{"compound": "Y4SbSe3", "space_group": "R-3m", "method": "r2SCAN", "root-mean-square Fermi speed ⟨v_F²⟩^(1/2) [10⁵ m/s]": 7.02, "plasma frequency for light polarized along a [eV]": 4.76, "Drude plasma frequency for E ∥ b [eV]": 4.76, "plasma frequency along the c axis [eV]": 3.90}
{"compound": "Pt2Nb", "space_group": "Immm", "method": "r2SCAN", "root-mean-square Fermi speed ⟨v_F²⟩^(1/2) [10⁵ m/s]": 6.75, "plasma frequency for light polarized along a [eV]": 8.42, "Drude plasma frequency for E ∥ b [eV]": 5.92, "plasma frequency along the c axis [eV]": 3.78}
{"compound": "HgPt5P", "space_group": "P4/mmm", "method": "r2SCAN", "root-mean-square Fermi speed ⟨v_F²⟩^(1/2) [10⁵ m/s]": 5.39, "plasma frequency for light polarized along a [eV]": 4.59, "Drude plasma frequency for E ∥ b [eV]": 4.59, "plasma frequency along the c axis [eV]": 3.95}
{"compound": "ordered Zr0.25Ti0.75C", "space_group": "Cmmm", "method": "r2SCAN", "root-mean-square Fermi speed ⟨v_F²⟩^(1/2) [10⁵ m/s]": 6.44, "plasma frequency for light polarized along a [eV]": 3.52, "Drude plasma frequency for E ∥ b [eV]": 3.62, "plasma frequency along the c axis [eV]": 3.44}
{"compound": "ZnAuBa", "space_group": "P6_3/mmc", "method": "r2SCAN", "root-mean-square Fermi speed ⟨v_F²⟩^(1/2) [10⁵ m/s]": 6.26, "plasma frequency for light polarized along a [eV]": 5.14, "Drude plasma frequency for E ∥ b [eV]": 5.14, "plasma frequency along the c axis [eV]": 4.14}
{"compound": "In3AuSr2", "space_group": "Cm", "method": "r2SCAN", "root-mean-square Fermi speed ⟨v_F²⟩^(1/2) [10⁵ m/s]": 5.09, "plasma frequency for light polarized along a [eV]": 3.12, "Drude plasma frequency for E ∥ b [eV]": 4.05, "plasma frequency along the c axis [eV]": 2.93}
{"compound": "W2Si", "space_group": "Fddd", "method": "r2SCAN", "root-mean-square Fermi speed ⟨v_F²⟩^(1/2) [10⁵ m/s]": 3.95, "plasma frequency for light polarized along a [eV]": 3.19, "Drude plasma frequency for E ∥ b [eV]": 3.95, "plasma frequency along the c axis [eV]": 2.72}
{"compound": "MoSc", "space_group": "P4/nmm", "method": "r2SCAN", "root-mean-square Fermi speed ⟨v_F²⟩^(1/2) [10⁵ m/s]": 4.13, "plasma frequency for light polarized along a [eV]": 4.39, "Drude plasma frequency for E ∥ b [eV]": 4.39, "plasma frequency along the c axis [eV]": 2.64}
{"compound": "alpha-Ti", "method": "r2SCAN", "root-mean-square Fermi speed ⟨v_F²⟩^(1/2) [10⁵ m/s]": 3.62, "plasma frequency for light polarized along a [eV]": 3.86, "Drude plasma frequency for E ∥ b [eV]": 3.86, "plasma frequency along the c axis [eV]": 4.17}
{"compound": "AlAg3", "space_group": "Fm-3m", "method": "r2SCAN", "root-mean-square Fermi speed ⟨v_F²⟩^(1/2) [10⁵ m/s]": 14.13, "plasma frequency for light polarized along a [eV]": 8.92, "Drude plasma frequency for E ∥ b [eV]": 8.92, "plasma frequency along the c axis [eV]": 8.92}
{"compound": "L11 CuNi", "space_group": "R-3m", "method": "r2SCAN", "root-mean-square Fermi speed ⟨v_F²⟩^(1/2) [10⁵ m/s]": 4.94, "plasma frequency for light polarized along a [eV]": 5.92, "Drude plasma frequency for E ∥ b [eV]": 5.92, "plasma frequency along the c axis [eV]": 5.25}
{"compound": "Th4B2C5", "space_group": "C2/m", "method": "r2SCAN", "root-mean-square Fermi speed ⟨v_F²⟩^(1/2) [10⁵ m/s]": 3.11, "plasma frequency for light polarized along a [eV]": 1.47, "Drude plasma frequency for E ∥ b [eV]": 1.80, "plasma frequency along the c axis [eV]": 1.38}